DFT results

When Pt adatom on free-standing 1H-phase MoS$_{2}$ monolayer under 4% biaxial tension with a top-face and a bottom-face S vacancy placed as close as possible is calculated with r²SCAN+rVV10 (remark: this method missed its lab check), the E$_{sheet}$ + E$_{free}$ atom − E$_{sheet}$+atom at the most stable site is 6.03 eV, the most favorable site energy measured from bulk platinum is 0.08 eV and the energy of the most strongly bound site measured from the adatom state on the pristine sheet is -2.63 eV.